Simulation summary

ZnBeSi2N4 [No. 7] | DFT-r2SCAN | shear modulus 150 GPa | Young's modulus 368 GPa
Ni3VTe4 [P-3m1] | DFT-r2SCAN | shear modulus 34 GPa | Young's modulus 86 GPa
BaVF6 [P-1] | r2SCAN+U | shear modulus 20 GPa | Young's modulus 51 GPa
Zr2Ga [No. 140] | DFT-r2SCAN | shear modulus 58 GPa | Young's modulus 149 GPa
CsCl-type PdCu | DFT-r2SCAN | shear modulus 50 GPa | Young's modulus 137 GPa
ZrVCl6 [No. 162] | r2SCAN+D4 | shear modulus 6 GPa | Young's modulus 16 GPa
Zr3As2 [No. 62] | DFT-r2SCAN | shear modulus 67 GPa | Young's modulus 172 GPa
mercury indium selenide (HgIn2Se4) [No. 82] | r2SCAN+rVV10 | shear modulus 16 GPa | Young's modulus 41 GPa
BaRh5P3 [No. 63] | DFT-r2SCAN | shear modulus 63 GPa | Young's modulus 168 GPa
cubic lanthanum titanium trioxide [No. 221] | DFT-r2SCAN | shear modulus 71 GPa | Young's modulus 190 GPa
Y6Co2Ga [No. 71] | DFT-r2SCAN | shear modulus 29.7 GPa | Young's modulus 75 GPa
Ag2CdSiS4 [No. 7] | r2SCAN+rVV10 | shear modulus 15 GPa | Young's modulus 41 GPa